compound, symmetry, method, remark, "energy of mixing ΔE_mix (reference states: SiS2 and GeS2, both in space group P3221) [meV/atom]"
monoclinic Si2GeS6, "C2, #5", r²SCAN, doubtful: it includes the strain energy of another functional's geometry, -0.611